- Pt(111) on YAlO3(001) (orthorhombic perovskite structure): r2SCAN+rVV10 with HSE06 band edges electron injection barrier 4.16 eV
- Ir(110)/single-layer MoSe2 junction: r2SCAN+rVV10 with HSE06 band edges (remark: this method failed a lab check: a barrier's change between two contacts, against spectra) electron injection barrier 0.894 eV, hole injection barrier 0.911 eV
- Pm-3m ScPt(110) on P-3m1 La2O3(0001), fit 2: r2SCAN+rVV10 with HSE06 band edges (remark: this method failed a lab check: a barrier's change between two metals on one substrate) electron injection barrier 1.37 eV, hole injection barrier 3.90 eV
- film of TaC(100) (Fm-3m) on ZrSe2(0001) (P-3m1): r2SCAN+rVV10 with HSE06 band edges (remark: this method failed a lab check: a barrier's change between two metals on one substrate) electron injection barrier 0.145 eV, hole injection barrier 0.700 eV